DFT results

compound, system, functional, remark, quadrupole coupling C_Q of ⁷¹Ga [MHz], field-gradient asymmetry η
amorphous InGaZnO4 cooled from the melt at 270 K/ps, "Ga atom (bonded to 5 O; 3.64 Å from the defect) at an O vacancy (charge 0; the missing O was bonded to 1 In and 2 Zn; nearest metals Zn at 1.4 Å, In at 1.7 Å, Zn at 1.8 Å, In at 3.2 Å and Zn at 3.5 Å)", r²SCAN, such values missed their lab check; a learned potential made the glass; the structure isn't a minimum in HSE06, 26.5, 0.17